formula  space group  method  remark  net spin moment [μB/atom]
TlK₂Sb  Fm-3m  r2SCAN+rVV10  -  0.00
Ti₆FeSbO₁₆  C2/m  r2SCAN+U  -  0.00
HfCuTlS₃  P2₁/m  r2SCAN  -  0.00
ScWN3  R3c  r2SCAN  -  0.00
In₃O  I4/mmm  r2SCAN  -  0.00
KLaSe2  R-3m  r2SCAN+rVV10  -  0.00
Ti₄N₃Cl₂  P-3m1  vdW-DF3-opt2  -  0.00
Os₃Sc₁₄Te₈  P4/mnc  r2SCAN+rVV10  -  0.00
Pr2IBrCl4  Pm  r2SCAN+rVV10  4f moments left out  0.00
AgSb3  R-3m  r2SCAN+rVV10  -  0.00
KCu2Te2  I4/mmm  r2SCAN  -  0.00
Sc₂La₂Sb₃Te  R-3m  r2SCAN  -  0.00